Relaxed structures from a DFT study of Hf on Al's site next to Mg on Al's site in Al2O3 (R-3c)

They can include metastable forms, forms that only their symmetry keeps from distorting, and reference structures, such as a clean host or a free molecule. Many lattices were held, and may come from another functional. Learned potentials proposed many of the starting structures, and made any amorphous part.

A supercell with the defect (74 Al, 1 Hf, 1 Mg and 114 O atoms, charge -1, net moment 1 μB), relaxed in HSE06:
190
Lattice="4.7596 10.9917 -4.3321 7.1393 -9.6178 -4.3321 -11.8989 -1.374 -4.3321" pbc="T T T"
Al 0.008 -0.009 -11.069
Al 0.004 -2.74 -10.585
Al -2.389 1.373 -10.585
Al 2.387 1.377 -10.588
O -0.909 -4.141 -9.77
O -3.144 -2.976 -9.783
O 1.666 -2.863 -9.753
O -0.611 -1.235 -9.783
O -3.385 0.088 -9.783
O -0.719 1.284 -9.77
O -3.113 2.874 -9.753
O -0.927 4.123 -9.75
O -3.108 -5.431 -9.743
O 4.035 -1.257 -9.749
O 1.498 0.024 -9.743
O 6.219 0.001 -9.747
O 4.039 1.266 -9.748
O 1.653 2.855 -9.745
O -3.123 5.382 -9.749
Mg -2.38 -1.374 -8.954
Al -4.756 -5.502 -8.909
Al 0.003 -5.494 -8.908
Al 2.383 -1.367 -8.909
Al 7.142 -1.378 -8.903
Al -4.767 2.748 -8.909
Al -0.003 2.75 -8.908
Al 4.762 2.745 -8.9
Al -2.409 6.864 -8.904
Al -4.763 -8.251 -8.42
Al -2.376 -4.127 -8.442
Al 2.397 -4.123 -8.434
Al -4.766 -0.001 -8.442
Al 0.001 0.006 -8.442
Al 4.767 0.001 -8.42
Al 9.519 0 -8.434
Al -2.388 4.137 -8.434
Al 2.377 4.101 -8.423
Al -4.761 8.251 -8.426
O -3.834 -9.622 -7.585
O -6.415 -8.356 -7.587
O -1.657 -8.356 -7.579
O -4.038 -6.774 -7.575
O 0.727 -6.763 -7.578
O -6.227 -5.51 -7.591
O -1.455 -5.515 -7.581
O 3.308 -5.49 -7.578
O -4.049 -4.262 -7.589
O 0.765 -4.266 -7.583
O 5.494 -4.233 -7.585
O -1.542 -2.762 -7.574
O -6.457 -2.651 -7.583
O 3.126 -2.638 -7.592
O 7.863 -2.648 -7.607
O -3.999 -1.405 -7.572
O 0.956 -1.375 -7.589
O 5.684 -1.378 -7.587
O 10.443 -1.372 -7.588
O -6.428 -0.105 -7.581
O 3.126 -0.109 -7.575
O 7.869 -0.114 -7.588
O -1.598 0.044 -7.572
O -4.047 1.516 -7.589
O 0.743 1.497 -7.581
O 5.49 1.491 -7.586
O 10.245 1.486 -7.587
O 3.304 2.743 -7.578
O -6.228 2.762 -7.575
O -1.448 2.795 -7.583
O 8.054 2.758 -7.607
O -4.038 4.026 -7.592
O 0.733 4.011 -7.578
O 5.482 4.015 -7.583
O -6.409 5.612 -7.587
O -1.659 5.61 -7.578
O 3.104 5.59 -7.575
O -3.841 6.875 -7.585
O 0.912 6.851 -7.551
O -6.398 8.134 -7.607
O -1.662 8.13 -7.574
O -4.024 9.733 -7.583
Al -4.835 -2.796 -6.753
Al 0.079 -2.789 -6.753
Al -2.385 1.463 -6.753
Al -7.143 -6.875 -6.742
Al -2.387 -6.873 -6.738
Al 2.376 -6.859 -6.731
Al 9.507 -2.75 -6.737
Al 4.766 -2.748 -6.743
Al -7.139 1.382 -6.738
Al 2.385 1.369 -6.738
Al 7.143 1.385 -6.737
Al -4.763 5.502 -6.743
Al -0.008 5.488 -6.732
Al 4.756 5.493 -6.733
Al -2.381 9.621 -6.733
Al -4.767 -5.505 -6.259
Al -0.007 -5.508 -6.258
Al 4.764 -5.5 -6.259
Al -7.147 -1.362 -6.257
Al 2.391 -1.376 -6.259
Al 7.144 -1.382 -6.253
Al -9.52 2.74 -6.256
Al 0.013 2.748 -6.257
Al -4.764 2.759 -6.259
Al 4.752 2.753 -6.256
Al -2.379 6.876 -6.259
Al 7.133 6.867 -6.259
Al 2.383 -9.611 -6.245
Hf -2.379 -1.375 -6.177
Al 2.372 6.869 -6.245
O 4.035 -9.729 -5.426
O 1.645 -8.131 -5.41
O 6.41 -8.135 -5.416
O -0.923 -6.879 -5.411
O 3.839 -6.865 -5.417
O -3.113 -5.638 -5.409
O 1.649 -5.619 -5.412
O 6.413 -5.614 -5.416
O -5.561 -4.043 -5.428
O -0.714 -4.025 -5.39
O 4.04 -4.022 -5.417
O -3.431 -2.947 -5.393
O 1.522 -2.794 -5.428
O 6.206 -2.759 -5.421
O -8.071 -2.741 -5.412
O -10.245 -1.481 -5.41
O -5.509 -1.491 -5.39
O -0.491 -1.498 -5.393
O 4.032 -1.491 -5.418
O -7.876 0.116 -5.411
O 1.68 0.123 -5.409
O 6.386 0.109 -5.438
O -3.217 0.324 -5.393
O -10.443 1.365 -5.416
O -5.707 1.393 -5.409
O -0.917 1.394 -5.39
O 3.84 1.379 -5.413
O -7.874 2.636 -5.413
O 1.658 2.64 -5.412
O -3.102 2.716 -5.428
O 6.369 2.659 -5.411
O -5.485 4.237 -5.419
O -0.718 4.238 -5.413
O 4.023 4.239 -5.416
O -3.297 5.51 -5.417
O 1.459 5.491 -5.41
O 6.21 5.497 -5.417
O -0.734 6.757 -5.417
O 4.028 6.76 -5.416
O 1.649 8.359 -5.426
O 6.414 8.351 -5.417
O 3.835 9.614 -5.426
Al 4.754 -8.245 -4.571
Al 2.399 -4.145 -4.572
Al -9.523 -0.002 -4.568
Al 4.759 -0.003 -4.576
Al 2.38 4.126 -4.568
Al -2.37 4.15 -4.572
Al 4.761 8.249 -4.571
Al -2.377 -4.178 -4.545
Al -4.809 0.025 -4.544
Al 0.046 0.03 -4.544
Al 2.374 -6.874 -4.094
Al -4.784 -2.778 -4.083
Al 0.038 -2.754 -4.083
Al 4.75 -2.762 -4.102
Al -7.156 1.387 -4.091
Al -2.395 1.41 -4.083
Al 2.399 1.382 -4.091
Al 0.006 5.493 -4.094
Al 4.754 5.502 -4.088
O 3.106 -5.389 -3.253
O -1.642 -2.877 -3.258
O -4.051 -1.261 -3.257
O -1.447 0.017 -3.257
O 0.921 4.114 -3.251
O 3.103 5.383 -3.254
O 0.929 -4.13 -3.242
O 3.11 -2.868 -3.246
O 0.749 -1.262 -3.218
O -6.23 0.013 -3.243
O 3.298 0.004 -3.245
O -4.042 1.28 -3.218
O 0.746 1.267 -3.242
O -1.648 2.87 -3.242
O 3.111 2.864 -3.246
Al -2.38 -1.374 -2.452
Al 2.391 -1.377 -2.399
Al 0.003 2.747 -2.401
Al 0.004 -0.006 -1.913
